First-principles data

Calculations on an Au interstitial (Au<sub>i</sub>) in Au(SeO<sub>3</sub>)Cl [P-1] with HSE06 (remark: further charges may be stable) yield a charge-state transition level (+/2+) referenced to the VBM of 0.05 eV, a charge-state transition level (+/2+) under the CBM of 2.71 eV, a charge-state transition level (0/+) referenced to the VBM of 2.13 eV and a charge-state transition level (0/+) under the CBM of 0.63 eV. Calculations on the (100) surface plane of Mg<sub>2</sub>Ti<sub>3</sub>O<sub>8</sub> [C2/m] (Mg-terminated, with 4 O beneath) with r2SCAN yield a calculated surface gap of 2.94 eV. With r²SCAN with HSE06 band edges, we obtain for interstitial H (H<sub>i</sub>) in grossular garnet Ca<sub>3</sub>Al<sub>2</sub>Si<sub>3</sub>O<sub>12</sub> (in the growth that favours it most) a ΔE<sub>f</sub>(q = +1) with the Fermi energy at the VBM of -1.97 eV and a ΔE<sub>f</sub>(q = -1) with the Fermi energy at the VBM of 7.35 eV. Calculations on the (11-20) surface plane of 24R-SiC (SiC-terminated, with SiC beneath, from the bulk band edges) with HSE06 yield an ionisation energy of 6.51 eV. When SiC (phase not stated) is measured, the ionisation energy is 6.5 eV (approximate value). Calculations on a F dopant on a Te site (F<sub>Te</sub>) in CuAlTeSe [Cc] with r²SCAN with HSE06 band edges (remark: further charges may be stable) yield a charge-state transition level (-/+) referenced to the VBM of 1.39 eV and a charge-state transition level (-/+) under the CBM of 0.77 eV. With r²SCAN+rVV10, we obtain for CaCdSn2Se4 [P2/m] a distance between the nearest cadmium and selenium atoms of 2.88 angstrom, a distance between the nearest calcium and selenium atoms of 2.92 angstrom and a distance between the nearest tin and selenium atoms of 2.98 angstrom. Calculations on the (0001) surface plane of Nb<sub>2</sub>W<sub>3</sub>Mo<sub>2</sub> [R-3m] (W-terminated, with W beneath and, on the other side, Nb-terminated, with Mo beneath) with r2SCAN yield a mean specific surface energy of 3.35 J/m² and a mean direction-averaged surface stress (tensile positive) of 2.5 N/m. With DD-RSH-CAM, we obtain for a Mg dopant on an In site (Mg<sub>In</sub>) in InVO<sub>4</sub>-V a charge-state transition level (0/+) referenced to the VBM of 1.09 eV, a charge-state transition level (0/+) under the CBM of 2.78 eV, a charge-state transition level (-/0) referenced to the VBM of 1.48 eV and a charge-state transition level (-/0) under the CBM of 2.39 eV. With r2SCAN, we obtain for a neutral vacant O site (Va<sub>O</sub>) in Lu<sub>6</sub>WO<sub>12</sub> [R-3] (site 18f at 0.03 0.18 0.89, O-rich) an E<sub>form</sub> of 6.09 eV. With HSE06 on a learned potential's paths, we obtain for migration of the Gd vacancy in M-GdTaO<sub>4</sub> (ion charge: 3, path: the easiest) a barrier height for migration of 3.11 eV. With r²SCAN with HSE06 band edges, we obtain for a Ta-on-Lu antisite defect (Ta<sub>Lu</sub>) in M'-LuTaO<sub>4</sub> [P2/c] an emission FWHM at 300 K for hole capture in charge state +1 of 0.62 eV. Calculations on a neutral vacant Ni site (Va<sub>Ni</sub>) in CaNi<sub>2</sub>Ge<sub>2</sub> [I4/mmm] (Ni-rich) with r2SCAN yield an E<sub>form</sub> of 0.94 eV.